Computed values

## Co2Si5O12 (P222)
r2SCAN+U results
maximum local magnetic moment: 2.51 μB
magnetization: 0.00 T
FM stabilisation energy against the most favourable competing order: -10 meV per magnetic atom

## Ni₇In₂Si₈O₂₆ (P1)
r2SCAN+U results
remark: the magnetic order is undecided
maximum local magnetic moment: 1.71 μB
magnetization: 0.16 T
FM stabilisation energy against the most favourable competing order: -1 meV per magnetic atom